{"formula": "TaNb2C3 (tantalum niobium carbide)", "sg": "Immm, #71", "case": "(010) surface plane, thickness t = 8.9 Å", "xc": "PBEsol", "work function φ [eV]": 3.63}
{"formula": "Ti-Mo compound TiMo2", "sg": "Fmmm, #69", "case": "(001) surface plane, thickness t = 13.1 Å", "xc": "LDA", "work function φ [eV]": 4.78}
{"formula": "PtHf4S8TeSe", "case": "2D form", "xc": "RPBE", "CBM depth below vacuum [eV]": 4.92}
{"formula": "Mo6SbS8", "sg": "R-3, #148", "case": "neutral O interstitial, pure-element reservoirs, 30-atom supercell", "xc": "PBE", "remark": "doubtful: it includes the strain energy of another functional's geometry", "ΔEf [eV]": 0.00}
{"formula": "Au-Cu-Sn compound AuCu2Sn", "sg": "Ama2, #40", "case": "(100) surface plane, thickness t = 6.5 Å", "xc": "PBEsol", "surface energy γ [J/m2]": 1.03}
{"formula": "MnTiSe3 (manganese titanium selenide)", "sg": "R3m, #160", "case": "2D form, 1-layer slab", "xc": "LDA", "remark": "not the ground state; doubtful", "work function φ [eV]": 5.14}
{"formula": "ordered AlP0.5As0.5", "sg": "R3m, #160", "case": "(11-20) surface plane, thickness t = 7.9 Å", "xc": "PBE", "CBM depth below vacuum [eV]": 4.27}
{"formula": "ordered PbSe0.5Te0.5", "sg": "R-3m, #166", "case": "(11-20) surface plane, thickness t = 9.0 Å", "xc": "PBEsol", "ionization potential [eV]": 4.75}
{"formula": "GST124", "case": "Si substitutional on Sb (site 2 of 2) in a sheet, 12.5% Si doping", "xc": "PBE", "remark": "doubtful", "work function φ [eV]": 4.62}
{"formula": "2H-zinc(II) selenide", "case": "(10-10) surface plane, thickness t = 10.3 Å", "experimental value": "ZnSe (F-43m): ionisation energy 6.82 eV (vacuum-cleaved surface)", "xc": "HSE06@PBE", "ionization potential [eV]": 6.31}
{"formula": "GeSi2N4", "sg": "I-42d, #122", "xc": "r2SCAN", "calculated bandgap [eV]": 3.90}
{"formula": "Ag-Zn-Ga compound Ag3Zn3Ga2", "sg": "Amm2, #38", "case": "Li substitutional on Zn (site 1 of 2), site fraction 1/12", "xc": "PBEsol", "D(E) averaged from about 0.4 eV below to about 0.4 eV above EF [states/eV per atom]": 0.256}
{"formula": "HgBe3S2Se2", "sg": "R3m, #160", "case": "(11-20) surface plane, thickness t = 7.3 Å", "xc": "PBEsol", "ionization potential [eV]": 5.58}
{"formula": "ordered InBr0.5I0.5", "sg": "Amm2, #38", "case": "(110) surface plane, thickness t = 9.8 Å", "xc": "PBEsol", "ionization potential [eV]": 4.85}
{"formula": "Ti3SiO8", "sg": "C222", "xc": "PW91", "remark": "doubtful", "conduction-band effective mass [mₑ]": 0.83}
{"formula": "YSc2InN4", "sg": "I-4m2", "xc": "PBEsol", "cell parameter a [Å]": 4.623, "lattice constant c [Å]": 9.232, "volumetric mass density [g/cm^3]": 5.884, "mean nearest-neighbour (NN) spacing [Å]": 2.237, "shortest interatomic distance [Å]": 2.195}
{"formula": "molybdenum monoboride", "sg": "C2/c, #15", "case": "W substitutional on Mo, site fraction 1/14", "xc": "r2SCAN", "cell parameter a [Å]": 3.153, "lattice parameter b [Å]": 8.495, "lattice constant c [Å]": 3.086, "doped-site bond distance d_avg, averaged over the 7 nearest neighbours [Å]": 2.354, "per-atom volume change ΔV/V0 [%]": 0.031}
{"formula": "α-CsCl", "sg": "Pm-3m", "case": "(110) surface, 17.2 Å film", "xc": "PET-OMat-S (machine-learned potential)", "surface energy γ [J/m2]": 0.14}
{"formula": "Hf2CN", "sg": "P4/mmm", "case": "neutral N-on-C antisite, 32-atom cell, from the pure elements", "xc": "PBEsol", "ΔEf [eV]": -1.77}
{"formula": "W2Se3Te", "sg": "Pmn21", "case": "sheet, 1 layer", "xc": "rev-vdW-DF2", "hole conductivity effective mass (directional harmonic mean) [mₑ]": 0.477}
{"formula": "Li-Pt compound LiPt", "sg": "P-6m2, #187", "case": "(11-20) surface plane, thickness t = 8.3 Å", "xc": "PBEsol", "calculated bandgap [eV]": 0.00}
{"formula": "ordered Al0.5In0.5N", "sg": "P4/mmm, #123", "xc": "PBEsol", "average volume per atom [Å^3/atom]": 10.7}
{"formula": "Ni-Ga compound Ni3Ga", "sg": "Pm-3m, #221", "case": "Sn substitutional on Ga, site fraction 1/8", "xc": "LDA", "D(E) averaged from about 0.4 eV below to about 0.4 eV above EF [states/eV per atom]": 1.002, "net spin magnetization integrated over the cell [μB]": 0.049, "max. atomic spin moment ms [μB]": 0.002}
{"formula": "ZrHfCN", "sg": "R-3m, #166", "case": "neutral Hf-on-Zr antisite defect, cell size N_atoms = 32", "xc": "AM05", "D(E) averaged from about 0.4 eV below to about 0.4 eV above EF [states/eV per atom]": 0.230}
{"formula": "ordered GaSe0.5S0.5", "sg": "P63mc, #186", "case": "2D form, number of layers: 2", "xc": "GLLB-SC", "conduction-band effective mass [mₑ]": 0.48}
{"formula": "InGaAlSb3", "sg": "Imm2", "case": "(010) surface, 8.9 Å film", "xc": "PBE+D3(BJ)", "CBM depth below vacuum [eV]": 3.99}
{"formula": "ZrGeTe4", "sg": "Cmc21, #36", "case": "(110) surface plane, thickness t = 11.6 Å", "xc": "PBE0@PBE", "calculated minimum direct energy gap [eV]": 1.733}
{"formula": "In3Al2As2Sb3", "sg": "Imm2", "case": "(100) surface, 6.7 Å film", "xc": "PET-OMat-S (machine-learned potential)", "surface energy γ [J/m2]": 0.46}
{"formula": "silicon", "experimental value": "smallest direct gap 3.4 eV (300 K)", "xc": "PBE", "calculated minimum direct energy gap [eV]": 2.547}
{"formula": "titanium orthosilicate", "sg": "Cmmm, #65", "xc": "rSCAN", "calculated bandgap [eV]": 1.45}
{"formula": "hafnium ditelluride", "sg": "P-3m1, #164", "case": "2D form, 1-layer slab", "xc": "r2SCAN", "work function φ [eV]": 4.76}
{"formula": "Heusler LiPd2Ge", "sg": "Fm-3m", "case": "neutral Ge-on-Pd antisite, 32-atom cell, from the pure elements", "xc": "PBEsol", "ΔEf [eV]": 1.29}